According to r2SCAN+rVV10, the CsCl-type IrAl(110) / one sheet of graphene / CsCl-type IrAl(110) junction (from the bottom layer upward, supercells of 4:10:4 surface cells, maximum applied strain 1.4%, layer-to-layer rotations of 6° then 6° in the close-packed rows, zigzag rows for the sheet) (remark: an idealized interface) has a net Bader charge per area of the lower IrAl of 0.1 e/nm², a net Bader charge per area of the graphene of -0.3 e/nm² and a net Bader charge per area of the upper IrAl of 0.1 e/nm².